First-principles data

CoPt2Al4 in R-3m, (10-11) facet, 10.7 Å film
functional: vdW-DF3-opt1
WF: 4.31 eV

FePt4Zn in P4/mmm, (110) facet, 7.7 Å film
functional: PBEsol
WF: 5.22 eV

Sr4Ca3Au2 in C2/m, (010) facet, 4.1 Å film
functional: BEEF-vdW
WF: 2.67 eV

Bi2AsS in R-3m, (11-20) facet, 6.0 Å film
functional: HSE06
WF: 4.49 eV

ordered Ta0.5Nb0.5W3 in Imm2, (010) facet, 11.2 Å film
functional: HSE06
WF: 4.84 eV

SrMg2Pt in Cmcm, (001) facet, 16.2 Å film
functional: vdW-DF-C09
WF: 2.57 eV

Ta2Mo3S10, neutral S-on-Mo antisite (site 3 of 3) in a sheet, 30-atom cell
functional: HISS+SOC
remark: doubtful: this k-mesh is coarse for a metal
WF: 6.16 eV

BaMnN3 in Cmcm, (100) facet, 8.3 Å film
functional: PBEsol
WF: 3.76 eV

CrB-type YGe in Cmcm, (110) surface, 15.8 Å film
functional: HSE12s+SOC
WF: 2.38 eV

Mn3Au4 in I4/mmm, (110) surface, 4.7 Å film
functional: GAM
remark: not the ground state
WF: 4.26 eV

V2TiMoO8 in Cmm2, (100) facet, 9.7 Å film
functional: PBEsol
remark: doubtful
WF: 5.08 eV

CaRhBi in Pnma, (010) facet, 7.0 Å film
functional: r2SCAN+SOC
WF: 3.60 eV

Ti2TaIr, (110)-oriented film, about 9 Å thick, with Ni for the outermost Ir
functional: GAM
WF: 4.05 eV

yttrium monocarbide in C2/m, (010) facet, 7.0 Å film
functional: r2SCAN
WF: 3.16 eV

ScAlGe in Cmcm, (100) facet, 7.9 Å film
functional: r2SCAN
WF: 3.85 eV

Ti3Fe4Ga in P4/mmm, (110) facet, 10.3 Å film
functional: PBEsol
WF: 4.64 eV

SrNiCu2 in R3m, (11-20) facet, 8.2 Å film
functional: r2SCAN
WF: 3.35 eV

LaAuZn2 in Cmcm, (001) facet, 10.1 Å film
functional: r2SCAN
WF: 3.93 eV

Sc6PtCu5 in Cmmm, (010) facet, 13.6 Å film
functional: PBEsol
WF: 3.53 eV

ordered Hf0.5Ti0.5Ge2 in C2/m, (110) facet, 11.8 Å film
functional: HSE06
WF: 4.33 eV

Ga2S2Te in R-3m, 2D sheet, 2 layers
functional: r2SCAN+D3(BJ)
WF: 5.42 eV

Ni5In in Cmmm, (100) facet, 7.3 Å film
functional: GAM
WF: 4.44 eV

NbCoP in Pnma, (100) facet, 9.1 Å film
functional: r2SCAN
WF: 4.73 eV

VPd11 in Cmmm, (010) facet, 11.6 Å film
functional: PBEsol
WF: 5.07 eV